First-principles data

Crystal & Symmetry & Case & Functional & Remark & Result \\
\hline
a-Ga-Zn-O (cation ratio Ga:Zn = 1:2) & - & O atom (neighbours Zn at 1.89 Å (which has 3 O), Zn at 1.98 Å (4 O), Zn at 2.08 Å (4 O), Zn at 2.12 Å (4 O)), defect-free, melt-quenched sample 4, broadened by 1 eV, energy scale aligned to the experimental peak of ZnO & r2SCAN with a full core hole & such values missed their lab check; a learned potential made the glass & O K-edge absorption onset at a cross section of 0.25 Mb 531.77 eV; O K-edge XAS intensity-weighted average energy (IWAE, 528–548 eV) 538.71 eV; O K-edge XAS peak position (1st of 4 peaks) 533.5 eV; energy of the 2nd of 4 maxima in the oxygen K-edge X-ray absorption spectrum 537.0 eV; oxygen K-edge NEXAFS peak position (3rd peak out of 4) 542.1 eV; position of the 4th of 4 absorption peaks at the O K edge 544.4 eV \\
reaction MoH2Cp2* + O* → MoH2(Cp)* + cyclo[CH(O)CHCHCHCH]* on Mo(111) & - & - & RPBE//rev-vdW-DF2 & this method puts whole depositions too far uphill; an adsorbate's ring lies on the surface, and has nearly left its metal & reaction energy for separately adsorbed reactants and products 0.24 eV \\
bare (001) surface of monoclinic HfO₂ & - & surface Hf atom (bonded to 4 O, and to 2 O of the adsorbate; 0.9 Å below the adsorbate-free surface's top heavy atom) beside intact adsorbed RuO4, coverage 0.95 × 10¹⁴ cm⁻² & PBEsol ΔSCF on r2SCAN+rVV10 geometries & its lab check passed, but had no case like this; the surface is metastable, as it has a lower form; a bond of the surface opens; less sure for a transition metal in a compound & ΔEB(Hf 4f7/2) relative to the substrate line -0.05 eV \\
α-aluminum(III) oxide & R-3c & Zn_Al–Zn_Al, charge -1, spin 1/2, about C1 symmetry, nucleus: O with 2 Al at 1.86 to 1.96 Å and 2 Zn at 1.96 to 2.08 Å, with the most spin & HSE & HSE06, which gave the structure, may spread the hole too far & oxygen-17 hyperfine interaction tensor eigenvalue closest to zero 45.8 MHz; intermediate-magnitude principal value of the ¹⁷O hyperfine tensor 46.4 MHz; largest-magnitude principal value of the ¹⁷O hyperfine tensor -191 MHz; core spin-polarisation contribution to A_iso(¹⁷O) 66.9 MHz \\